Computed values

r2SCAN gives a Ga atom (bonded to 4 O; to 5 O without the defect; 2.18 Å from the defect) at an O vacancy (charge +2; the missing O was bonded to 3 Ga; nearest metals Ga at 2.2 Å, Ga at 2.2 Å, Ga at 2.8 Å, Ga at 2.9 Å and Ga at 3.5 Å) in amorphous In-Ga-O with In:Ga = 1:1 (remark: such values missed their lab check; a learned potential made the glass) a ⁷¹Ga quadrupole coupling C_Q (eQV_zz/h) of 16.9 MHz and an asymmetry parameter η of the electric field gradient tensor of 0.73.
LAK on r²SCAN geometries gives a Ga atom (bonded to 4 O; 3.79 Å from the defect) at an O vacancy (charge +2; the missing O was bonded to 2 Ga; nearest metals Ga at 1.6 Å, Ga at 2.7 Å, Zn at 2.8 Å, Ga at 3.1 Å and In at 3.5 Å) in a-InGaZnO (In:Ga:Zn = 1:3:2) (remark: such values missed their lab check; a learned potential made the glass; includes a lasting rearrangement of the glass) a ⁷¹Ga quadrupole coupling C_Q (eQV_zz/h) of 9.1 MHz.
LAK on r²SCAN geometries gives a Ga atom (bonded to 4 O; 3.65 Å from the defect) at an O vacancy (charge 0; the missing O was bonded to 2 Ga and 1 Zn; nearest metals Ga at 1.4 Å, Ga at 1.6 Å, Zn at 2.4 Å, Ga at 3.1 Å and Ga at 3.3 Å) in amorphous Ga-Zn oxide (Ga:Zn = 2:1) (remark: such values missed their lab check; a learned potential made the glass) a ⁷¹Ga quadrupole coupling C_Q (eQV_zz/h) of 13.9 MHz.
LAK on r²SCAN geometries predicts that a Ga atom (bonded to 5 O; 3.68 Å from the defect) at an O vacancy with one H 2.1 Å away (charge -1; as H on metal; the missing O was bonded to 3 Ga; the metals nearest to the vacant site are Ga at 1.4 Å, Ga at 1.6 Å, Ga at 2.2 Å, Ga at 3.2 Å and Ga at 3.6 Å) in am-Ga2O3 (remark: such values missed their lab check; a learned potential made the glass; metals trap two of the electrons) has a ⁷¹Ga quadrupole coupling C_Q (eQV_zz/h) of 11.4 MHz.
r2SCAN predicts that a Ga atom (bonded to 5 O; 3.79 Å from the defect) at an O vacancy holding one H (charge -1; as H on metal; the missing O was bonded to 3 Ga; nearest metals Ga at 1.9 Å, Ga at 2.1 Å, Ga at 2.2 Å, Ga at 3.2 Å and Ga at 3.3 Å) in amorphous In-Ga-O with In:Ga = 1:5 (remark: such values missed their lab check; a learned potential made the glass; metals trap two of the electrons, and in HSE06 such forms are almost never as stable as charge +1) has a ⁷¹Ga quadrupole coupling C_Q (eQV_zz/h) of 15.0 MHz and an asymmetry parameter η of the electric field gradient tensor of 0.43.
LAK on r²SCAN geometries gives a Ga atom (bonded to 4 O; 3.79 Å from the defect) at an O vacancy (charge +2; the missing O was bonded to 2 In, 1 Ga and 1 Zn; nearest metals In at 2.3 Å, In at 2.5 Å, Ga at 2.5 Å, Zn at 2.5 Å and In at 3.3 Å) in amorphous In-Ga-Zn oxide (In:Ga:Zn = 1:2:1) (remark: such values missed their lab check; a learned potential made the glass) a ⁷¹Ga quadrupole coupling C_Q (eQV_zz/h) of 13.3 MHz.
LAK on r²SCAN geometries predicts that a Ga atom (bonded to 4 O; 3.84 Å from the defect) at an O vacancy (charge +2; the missing O was bonded to 1 In, 2 Ga and 1 Zn; nearest metals In at 1.9 Å, Ga at 2.2 Å, Zn at 2.2 Å, Ga at 2.3 Å and Zn at 2.9 Å) in a-InGaZnO (In:Ga:Zn = 2:1:1) (remark: such values missed their lab check; a learned potential made the glass) has a ⁷¹Ga quadrupole coupling C_Q (eQV_zz/h) of 22.7 MHz.
LAK on r²SCAN geometries gives a Ga atom (bonded to 4 O; 3.97 Å from the defect) at an O vacancy (charge +2; the missing O was bonded to 4 In; nearest metals In at 2.3 Å, In at 2.5 Å, In at 2.6 Å, Zn at 3.2 Å and In at 3.4 Å) in a-InGaZnO (In:Ga:Zn = 4:2:3) (remark: such values missed their lab check; a learned potential made the glass) a ⁷¹Ga quadrupole coupling C_Q (eQV_zz/h) of -16.1 MHz.
LAK on r²SCAN geometries gives a Ga atom (bonded to 4 O; to 5 O without the defect; 2.31 Å from the defect) at an O vacancy with one H 3.1 Å away (charge -1; as H on metal; the missing O was bonded to 3 Ga; the metals nearest to the vacant site are Ga at 1.6 Å, Ga at 2.3 Å, Ga at 2.6 Å, Ga at 3.0 Å and Zn at 3.2 Å) in a-InGaZnO (In:Ga:Zn = 1:4:1) (remark: such values missed their lab check; a learned potential made the glass; it may ionize in a larger cell; metals trap two of the electrons, and in HSE06 such forms are almost never as stable as charge +1; includes a lasting rearrangement of the glass) a ⁷¹Ga quadrupole coupling C_Q (eQV_zz/h) of 22.0 MHz.
r2SCAN predicts that a Ga atom (neighbours O at 1.84, 1.84 and 1.86 Å; H at 1.61 Å; nearest metal Zn at 2.85 Å; 1.52 Å from the defect) at an O vacancy holding one H (charge +1; as H on metal; the missing O was bonded to 2 Ga and 1 Zn; nearest metals Ga at 1.5 Å, Ga at 2.1 Å, Zn at 2.3 Å, Ga at 3.3 Å and Ga at 3.4 Å) in amorphous Ga-Zn-O with Ga:Zn = 1:1 (remark: such values missed their lab check; a learned potential made the glass) has a ⁷¹Ga quadrupole coupling C_Q (eQV_zz/h) of -11.7 MHz and an asymmetry parameter η of the electric field gradient tensor of 0.61.
LAK on r²SCAN geometries gives a Ga atom (bonded to 4 O; to 5 O without the defect; 3.77 Å from the defect) at an O vacancy (charge 0; the missing O was bonded to 3 Ga; nearest metals Ga at 1.5 Å, Ga at 1.8 Å, Ga at 2.4 Å, Zn at 3.2 Å and Ga at 3.5 Å) in amorphous Ga-Zn-O with Ga:Zn = 5:1 (remark: such values missed their lab check; a learned potential made the glass) a ⁷¹Ga quadrupole coupling C_Q (eQV_zz/h) of 23.3 MHz.
r2SCAN predicts that a Ga atom (bonded to 5 O; 4.00 Å from the defect) at an O vacancy (charge 0; the missing O was bonded to 1 In, 1 Ga and 1 Zn; nearest metals In at 1.8 Å, Ga at 2.0 Å, Zn at 2.2 Å, In at 3.3 Å and In at 3.5 Å) in a-InGaZnO (In:Ga:Zn = 2:3:1) (remark: such values missed their lab check; a learned potential made the glass; includes a lasting rearrangement of the glass; the sign means little, as η is near 1) has a ⁷¹Ga quadrupole coupling C_Q (eQV_zz/h) of -16.2 MHz and an asymmetry parameter η of the electric field gradient tensor of 1.